First-principles data

compound; symmetry; method; remark; formation energy referenced to the I4mm phases of BaPdSiGe2 and SrPdSiGe2 [meV/atom]
BaSrPd2Si2Ge4; Amm2; HSE06 hybrid DFT; doubtful: it includes the strain energy of another functional's geometry; 1.797